First-principles data

Within DFT (r2SCAN), Cu3Ag2Au4 in C2/m is found to have a V/N of 15.6 Å^3/atom.

TlCuF3 in I4/mcm was studied in DFT (r2SCAN), where its V/N equals 14.4 Å^3/atom.